Calculated properties

1. the gas-phase ion-pair formation e⁻ + MeNHNH2 → CH3NHNH⁺ + H⁻ + e⁻, parent molecule: methylhydrazine: r2SCAN-D4//ωB97X-D3(BJ) (remark: not checked against measurements) thermochemical onset at 0 K 9.65 eV
2. gas-phase EI fragmentation XeF3 + e⁻ → [XeF2]⁺ + F + 2e⁻: ωB97M-V//ωB97X-D3(BJ) (remark: not checked against measurements) thermochemical onset at 0 K 12.48 eV
3. AuGa2 [Fm-3m, #225], (111) surface orientation, in-plane transport direction orthogonal to [10-1], no grain boundaries, purely diffuse surface scattering: r2SCAN + a Boltzmann size-effect model (remark: not checked against measurements; its bulk resistivity comes from a calculation that missed its lab check) resistivity of a 5 nm wide square wire at 295 K 31.2 micro-ohm cm, resistivity of a 10 nm wide square wire at 295 K 20.6 micro-ohm cm, resistivity of a 20 nm wide square wire at 295 K 15.2 micro-ohm cm
4. wurtzite AlN [P63mc], Ge on Al's site next to interstitial N, in its lowest form at each charge: DD-r2SCAN (remark: not checked against measurements) minimum principal component of the elastic dipole tensor, charge state -2, Fermi level at the valence band maximum (positive for expansion) 12.2 eV, middle eigenvalue of the elastic dipole tensor, charge state -2, EF at the valence band maximum (positive for lattice expansion) 18.1 eV, maximum principal elastic dipole, charge -2, EF − E_VBM = 0 (positive for expansion) 29.1 eV
5. WSi2 [I4/mmm, #139], diffusion of interstitial Ru: PBEsol on r2SCAN geometries (remark: not checked against measurements) migration barrier within the (001) plane 2.80 eV, migration energy for three-dimensional diffusion 3.07 eV
6. amorphous In-Ga-Zn oxide (In:Ga:Zn = 1:1:2), O atom (bonded to 3 Ga; to 1 In and 3 Ga without the defect; 3.42 Å from the defect) at interstitial H (charge -1; as H on metal; nearest metals Zn at 1.7 Å, Zn at 1.7 Å, Ga at 2.5 Å, Zn at 3.0 Å and Ga at 3.2 Å): r2SCAN (remark: not checked against measurements; a learned potential made the glass; usually not the lowest form at this charge; without the cell's charged background, about 0.2 eV higher per unit of positive charge; with the core hole its sign may differ) initial-state O 1s binding energy relative to the average for oxygen in the defect-free film -0.28 eV, defect-induced initial-state shift in the O 1s binding energy of the same atom -0.40 eV
7. hydroxylated β-Ga2O3(010), with 5.8 terminal OH and 5.8 bridging OH per nm², reaction O-H* + InCp → O-In* + CpH (first ligand exchange), 1.37 nm² cell: r2SCAN+rVV10 difference in zero-point energy between the transition state and the adsorbed state -0.18 eV, zero-point vibrational energy (ZPVE) correction to the TS energy, relative to the separated reactants -0.15 eV, change in zero-point energy on adsorption, before reaction 0.03 eV, ZPE contribution to the overall reaction energy, with reactants and products both at infinite separation -0.04 eV
8. gaseous GeCl3(SMe), name: trichloro(methanethiolato)germane: ωB97X-D3(BJ) minimum Ge–Cl distance between central atom and ligand 2.115 Å, maximum centre-to-ligand Ge–Cl distance 2.128 Å, Ge–S distance 2.164 Å, θ_min(Cl–Ge–Cl) 106 deg, θ_max(Cl–Ge–Cl) 109 deg, smallest chlorine–germanium–sulfur angle 109 deg
9. 4H-SiC [P63mc], Mg on Si's site next to a vacancy of C, 4H polytype, charge -1, spin 1/2, on the hexagonal site of C and the quasi-cubic site of Si, about Cs symmetry, nucleus: Si with 4 C at 1.88 to 1.89 Å, 3.03 Å from the atom with the most spin, mean of 2 alike: DD-PBE0 on HSE06 geometries site spin magnetisation (Voronoi-cell integration) 0.017 electrons
10. AuIn2 [Fm-3m, #225]: r2SCAN + SOC (remark: not checked against measurements) Drude plasma frequency squared, (ħω_p,D)² 51.9 eV²
11. gaseous Hf(OMe)3(SMe), name: (methanethiolato)trimethoxohafnium: ωB97M-V//ωB97X-D3(BJ) (remark: not checked against measurements; the ion is at best metastable) anion vertical electron detachment energy (VEDE) 1.14 eV
12. wurtzite Al0.75Sc0.25N with Mg on 2.08% of the cation sites and Zr on 2.08% of the cation sites, stress-free, one quasi-random Al34Sc12ZrMgN48 cell: r2SCAN open-circuit longitudinal sound velocity along the c axis 9.19 km/s